Computed values

- MoO<sub>2</sub>Br<sub>2</sub> adsorbed on Mo(110) with an Si precoverage of 10.7 nm⁻², supercell area of 1.12 nm²: RPBE//rev-vdW-DF2 (remark: the same calculation in rev-vdW-DF2 missed its lab check on clean surfaces; an adsorbed state may be short-lived) ΔE<sub>ads</sub> (negative for stable adsorption) -0.58 eV
- substitutional Mn on Ni sites at the (101) twin boundary of MnP-type NiSi, area per solute atom of 1.01 nm²: DFT (r2SCAN) (remark: not checked against measurements) energy of the solute at its most stable segregation site minus that on a substitutional site in bulk NiSi -0.04 eV
- decomposition of surface-bound CH<sub>3</sub>CNHCH<sub>3</sub> to surface-bound CH<sub>3</sub>CNHCH<sub>2</sub> and hydrogen adatom on Ir(111): rev-vdW-DF2 (remark: not checked against measurements) ΔE<sub>r</sub> (each adsorbed species calculated separately) -0.11 eV
- theta-Al<sub>2</sub>O<sub>3</sub> [C2/m, No. 12], complex of a H interstitial and a H interstitial, charge-state-specific ground-state geometry: hybrid DFT (HSE06) (remark: not checked against measurements) defect relaxation volume for q = 0 6.1 Å³, strain derivative of the formation energy in charge state 0 under tensile biaxial strain in the (001) plane -122 meV/%, slope of defect formation energy vs. axial tensile strain, uniaxial stress in the [100] direction, q = 0 -67 meV/%
- α-quartz SiO<sub>2</sub> [P3<sub>2</sub>21, No. 154], complex of a C dopant on an O site and a C dopant on an O site, charge -1, spin 1/2, about C1 symmetry, nucleus: Si with 3 O at 1.63 to 1.66 Å and 1 C at 1.80 Å, 2.83 Å from the atom with the most spin: DD-PBE0 on HSE06 geometries (remark: the isotropic part lacks core polarization) isotropic HFCC of ²⁹Si 30.0 MHz, anisotropic HF interaction constant b for ²⁹Si (defined by A∥ = a + 2b) -2.62 MHz
- single Zn atom on freestanding pristine monolayer 1T-ZrS<sub>2</sub>, at the highest point of the minimum-energy path through the sheet: r2SCAN+rVV10 (remark: the spin state depends on the k-mesh) site-projected moment of Zn (Hirshfeld scheme) 0.05 Bohr magnetons, total spin moment M<sub>tot</sub> 2 Bohr magnetons
- rhombohedral YOF, Sn dopant on an Y site: r2SCAN with HSE06 band edges (remark: the host's gap may be too narrow; this method missed its lab check) transition level (+1/-1) above E<sub>v</sub> 3.66 eV, transition level (+1/-1) below E<sub>c</sub> 2.98 eV
- amorphous HfO2 with 6.7 OH per nm², reaction Hf(NEtMe)4 → HfC12H32N4(H)* (in which the surface's O-H bond parts, with what it took from the surface in brackets; Hf(NEtMe)4 = tetrakis(ethylmethylamido)hafnium) at a full inhibitor layer of bis(dimethylamino)dimethylsilane (bound by SiMe2(NMe2)2 + H* → SiC4H12N* + C2H7N; 1.7 per nm²), 1.19 nm² cell, gas at 10 Pa: transition-state theory on optB88-vdW//r2SCAN+rVV10 (remark: not checked against measurements; one patch of a glass that a learned potential made; with estimated vibrations) Arrhenius activation energy of the reaction from the adsorbed state at 250 °C 0.49 eV, log10 of the rate constant from the adsorbed state in s⁻¹ at 250 °C 6.6, lg(r<sub>f</sub> / s⁻¹) per site, reverse reaction excluded, T = 250 °C 1.9
- AlMe2Cl adsorbed on bare Si(100), with buckled dimers (p(2×2)), undissociated, 0.85 molecules/nm²: r2SCAN+rVV10 (remark: this method missed its lab check; partly dissociated, with a bond stretched by over 18%; counts from the monomer, though the vapour can be largely dimers; at best metastable, as a reacted form is lower in r2SCAN+rVV10) binding energy to the surface (negative if bound) -1.98 eV
- cyclic surface species [C(CH(CH<sub>3</sub>)<sub>2</sub>)CH<sub>2</sub>CH<sub>2</sub>CH(CH<sub>3</sub>)CHCH] on Ru(0001): rev-vdW-DF2 shortest C–Ru bond length between adsorbate and surface 2.17 Å, shortest H–Ru bond length between adsorbate and surface 1.99 Å, longest C-C bond length in the adsorbate 1.54 Å, d(C–H) in the adsorbate 1.14 Å
- CaSi [Cmcm]: PBEsol + defect scattering theory (remark: not checked against measurements; this defect holds the excess only below a site fraction of about 7e-10 at 400 °C) ρ<sub>0</sub> per at.% excess Si (dilute limit, Ca vacancies) 55.4 micro-ohm cm
- SiC [P63mc], O on C's site at the Si core of the basal 90° Shockley partial, 4H polytype, Burgers vector 1/3⟨1-100⟩, line along ⟨11-20⟩, glide plane (0001), core structure: glide set, with the double-period reconstruction, one defect per 12.3 Å of line: DFT (r2SCAN) nearest-neighbor distance of O in bulk, q = +2 2 Å, Löwdin charge of O in the bulk, charge state +2 -0.68 e